Task: estimate the PET-OMat-S+D3(BJ) (machine-learned potential) result for orthorhombic SO₂ (sulfur dioxide) [Aea2] (+1.6% [100] uniaxial strain).
Answer: strain energy per atom 0.186 meV atom⁻¹ and stress along the uniaxial loading direction (positive for tension) 0.210 GPa

Q: What does MACE-MPA-0 (machine-learned potential) give for LaAlBi2 [P6/mmm]?
A: The second-order elastic constant C44 is 24.49 GPa, the Poisson's ratio (Hill) is 0.294, the polycrystalline longitudinal sound velocity is 3.150 km/s, the vt (polycrystal) is 1.701 km/s and the Debye temperature (elastic) is 180.6 K.

Q: What does rev-vdW-DF2 give for monoclinic Sn₅Se₂I₆ [C2/m]?
A: The volume is 35.4 A^3/atom.

Q: What does SevenNet-l3i5 (machine-learned potential) give for orthorhombic Y₄NiGa₃ [Imm2]?
A: The isotropic shear modulus μ (Hill approximation) is 16.64 GPa, the polycrystalline Young's modulus (Hill) is 46.15 GPa, the Poisson's ratio (Hill) is 0.387, the polycrystalline longitudinal sound velocity is 4.024 km/s, the vt (polycrystal) is 1.729 km/s and the Debye temperature (elastic) is 203.8 K.

Experimentally, unstrained Co (α) has a density of 8.9 g/cm³ (293 K).
Task: estimate the GGA-PBEsol result for Co [P4132] (-2.4% biaxial strain in the (001) plane).
Answer: ρ_calc 9.444 g/cm³, average nearest-neighbor distance 2.302 Å, minimum first-shell coordination distance d_min of Co 2.229 Å, distance from Co to its farthest first-shell neighbor 2.611 Å and strain perpendicular to the (001) plane 2.615 %

Q: What does r2SCAN+rVV10 give for monoclinic HfZrTiWS₈ [P2/m]?
A: The formation energy per atom is -1.44 eV/atom.

Task: estimate the GFN1-xTB (tight binding) result for tetragonal B₇NP₆ [I4̄m2] (ε_biax = +1.5% in the (001) plane).
Answer: CBM effective mass 0.44 mₑ

Q: What does rVV10 give for monoclinic C₄H₂N₁₀O₇ [Pc] (P = 1.5 GPa)?
A: The calculated E_gap is 2.07 eV.

Task: estimate the rVV10 result for monoclinic C₃H₆S [P2₁/c] (P = 1.5 GPa).
Answer: cell parameter along the c axis 9.750 Å, ρ_calc 1.391 g/cm³, average nearest-neighbor distance 1.154 Å, minimum first-shell coordination distance d_min of C 1.097 Å, distance from C to its farthest first-shell neighbor 1.107 Å and volume change -10.13 %

Task: estimate the GGA-PBEsol result for Pb4Se5S [C2/m].
Answer: formation energy per atom -0.28 eV/atom

Q: What does r2SCAN+rVV10 give for rhombohedral ordered Sn₀.₂₅Ge₀.₇₅Se₀.₅Te₀.₅ [R3m]?
A: The formation energy per atom is -0.16 eV/atom.

Task: estimate the DFT-LDA result for H2VO3 [C2/c] (spins ferromagnetic).
Answer: density of states N(E) averaged over approximately EF ± 0.4 eV 0.223 states/eV per atom, spin polarization near the Fermi level 96.81 % and maximum local spin moment 0.995 μ_B